HSE run on Bi2Se2Te, sheet (remark: doubtful) finished: electron affinity = 4.42 eV
HSE run on Ca5Zn3 [Fmmm], Mg-for-Zn substitution (site 2 of 3), 1/12 substitution finished: density of states within about 0.4 eV of the Fermi level = 0.679 states/eV per atom
HSE run on Rh3BSn [I4/mcm], Ga substituting for Sn, 1 in 6 finished: substitution energy = 0.02 eV
HISS run on BaVF6 [R-3m], (11-20) slab, film thickness 3.7 Å finished: computed band gap = 4.81 eV
HSE run on MnCo2In [Fm-3m] finished: computed band gap = 0.00 eV
WC run on Ti5Pt3Ni2Ge5 [C2], Ga-for-Ge substitution (site 1 of 3), 1/10 substitution (remark: doubtful: it includes the strain energy of another functional's geometry) finished: substitution energy = 0.72 eV
r²SCAN+rVV10 run on PdGeS2Se [C2/m], P-for-S substitution (2-fold site), 1/12 substitution finished: substitution energy = 1.70 eV
optB88-vdW run on Sc2SnN [R-3m], (11-20) slab, film thickness 6.5 Å finished: density of states within about 0.2 eV of the Fermi level = 0.664 states/eV per atom
GGA-PBEsol run on ScHfZnIn [P4mm] finished: density of states within about 0.2 eV of the Fermi level = 0.726 states/eV per atom, mean Fermi velocity = 2.470 10⁵ m/s, shear modulus (Hill average) = 38.45 GPa, Young's modulus (Hill average) = 101.8 GPa, elastic constant C11 = 136.7 GPa, elastic constant C12 = 60.29 GPa
HISS run on antifluorite dimagnesium carbide, (110) slab, film thickness 15.3 Å finished: electron affinity = 2.79 eV
MS-PBEl run on HT-TiPtGe [Pnma], (010) slab, film thickness 7.7 Å (remark: doubtful: it includes the strain energy of another functional's geometry) finished: surface energy = 2.05 J/m2
r²SCAN run on Zr4CuAs [P4/mcc], Au substituting for Cu, 1 in 4 finished: lattice constant a = 6.589 Å, lattice constant c = 5.466 Å, mean distance from the doped site to its 10 nearest neighbours = 2.844 Å, change in volume per atom = 1.263 %
PBEsol+DMFT run on T′-lanthanum cuprate [I4/mmm], Li-for-Cu substitution, 1/5 substitution finished: largest lasting moment of a d shell in the paramagnet = 0.254 μB, largest instantaneous moment of a d shell = 0.828 μB
r²SCAN+rVV10 run on GeSi2 [P21/m], (100) slab, 11.0 Å film with H-terminated surfaces finished: ionization energy = 5.01 eV
HSE run on V5Ru2Fe [I4/mmm], (100) slab, film thickness 8.3 Å finished: work function = 4.84 eV
r²SCAN run on Ta2N [P-31m], Sr substituting for Ta, 1 in 18 finished: density of states within about 0.4 eV of the Fermi level = 0.307 states/eV per atom
BEEF-vdW run on Ge6SiC [P1], neutral Ge vacancy (site 1 of 6), 32-atom cell, from the pure elements (remark: doubtful: it includes the strain energy of another functional's geometry) finished: formation energy = 1.08 eV
HSEsol+SOC run on BaSrIrGa [R3m], (11-20) slab, film thickness 8.7 Å (remark: doubtful: it includes the strain energy of another functional's geometry) finished: surface energy = 0.62 J/m2
GGA-PBEsol run on HfZr2TiN4 [P-6m2] finished: density of states within about 0.2 eV of the Fermi level = 0.281 states/eV per atom, shear modulus (Hill average) = 157.1 GPa, Young's modulus (Hill average) = 394.8 GPa, elastic constant C11 = 518.5 GPa, elastic constant C12 = 152.0 GPa, elastic constant C13 = 129.7 GPa
N12 run on Fe4Co3Ni [Pmmm], neutral Co-on-Ni antisite, 32-atom cell, μi = μi(pure element) (remark: doubtful: it includes the strain energy of another functional's geometry) finished: formation energy = -0.28 eV
HSE run on Ti2MoSb [P4/mmm], Zr substituting for Ti, 1 in 16 finished: density of states within about 0.4 eV of the Fermi level = 0.503 states/eV per atom
SOGGA run on LaZnSi [I-4m2], neutral vacant La site (next to 8 Si and 4 Zn), 30-atom cell, μi = μi(pure element) (remark: doubtful: it includes the strain energy of another functional's geometry) finished: formation energy = 4.76 eV
WC run on Zn2Sn2P2BiSb [P1] (remark: doubtful: it includes the strain energy of another functional's geometry) finished: energy of mixing from ZnSnPSb and ZnSnPBi in the Cc structure = 2.128 meV/atom
GGA-PBEsol run on GaAl3B2As6 [P3m1], Si-for-As substitution (site 3 of 6), 1/24 substitution finished: substitution energy = 1.77 eV